First-principles data

germanium disulphide (GeS2) in Fdd2, substitutional In impurity at the Ge site (In_{Ge}) (site 1 of 2), on 1 of 12 sublattice sites by DD-r2SCANH → calculated widest gap near the Fermi level 3.422 eV, calculated gap between filled and empty levels 0.433 eV, net spin moment of the cell 1 μB, largest spin moment on one atom 0.140 μB [observed: undoped GeS2 (phase not stated): band gap 3.4 eV]
WMo2Se2Te4 in P-6m2, P substituting for Te (site 2 of 2), 1 in 16 by rVV10 → calculated widest gap near the Fermi level 0.251 eV, calculated gap between filled and empty levels 0.000 eV
MgCd2SSe2 in Immm, neutral Cd vacancy, 30-atom cell by r2SCAN → calculated widest gap near the Fermi level 1.075 eV, calculated gap between filled and empty levels 0.000 eV
Mg2Pb3S5 in C2/m by r2SCAN+rVV10 → calculated widest gap near the Fermi level 0.438 eV, calculated gap between filled and empty levels 0.438 eV
Ba2MnO3 in C2/c, substitutional S impurity at the O site (S_{O}) (site 2 of 4), on 1 of 12 sublattice sites by HISS (remark: not the ground state) → calculated widest gap near the Fermi level 3.495 eV, calculated gap between filled and empty levels 3.495 eV, net spin moment of the cell 20 μB, largest spin moment on one atom 4.226 μB
brownmillerite-type Sr2In2O5, substitutional Ti impurity at the In site (Ti_{In}) (6-fold site), on 1 of 8 sublattice sites by HSE06 → calculated widest gap near the Fermi level 2.950 eV, calculated gap between filled and empty levels 0.000 eV
TiGeO4 in P2_12_12 by r2SCAN → calculated widest gap near the Fermi level 2.571 eV, calculated gap between filled and empty levels 2.571 eV
BeZnSe2 in Pmc2_1, neutral Zn-on-Be antisite (Zn_{Be}), periodic cell with 32 atoms by GW (G0W0 from r2SCAN) → calculated widest gap near the Fermi level 3.662 eV, calculated gap between filled and empty levels 3.662 eV
CdZn4SeTe4 in Cm, Hg substituting for Cd, 1 in 5 by B3LYP → calculated widest gap near the Fermi level 2.160 eV, calculated gap between filled and empty levels 2.160 eV
wurtz-stannite Cu2HgSiS4, substitutional Pb impurity at the Hg site (Pb_{Hg}), on 1 of 4 sublattice sites by PBE0 → calculated widest gap near the Fermi level 2.490 eV, calculated gap between filled and empty levels 2.490 eV
Na2BiSbO4 in C2, substitutional N impurity at the O site (N_{O}) (3-fold site), on 1 of 16 sublattice sites by HSE06 → calculated widest gap near the Fermi level 1.361 eV, calculated gap between filled and empty levels 1.361 eV, net spin moment of the cell 1 μB, largest spin moment on one atom 0.324 μB
ZnSnGe2O7 in C2, Si substituting for Sn, 1 in 4 by HSE06 → calculated widest gap near the Fermi level 4.165 eV, calculated gap between filled and empty levels 4.165 eV
diarsenic triselenide (As2Se3) in C2/m by LDA → calculated widest gap near the Fermi level 0.598 eV, calculated gap between filled and empty levels 0.598 eV [observed: As2Se3 (phase not stated): optical gap 1.78 eV (single crystal, 298 K, photon energy where absorption coefficient is 100 cm-1)]
Cd2HgSeTe2 in Cm, neutral Te monovacancy (V_{Te}) (next to 2 Cd and 2 Hg), periodic cell with 36 atoms by GW (G0W0 from r2SCAN) → calculated widest gap near the Fermi level 1.355 eV, calculated gap between filled and empty levels 1.355 eV
Rb2RhF6 in P-3m1 by r2SCAN+D3(BJ) → calculated widest gap near the Fermi level 2.106 eV, calculated gap between filled and empty levels 0.383 eV
Cs5CuO2Te in P4/mmm, neutral O vacancy, 36-atom cell by HSE06 → calculated widest gap near the Fermi level 1.112 eV, calculated gap between filled and empty levels 0.843 eV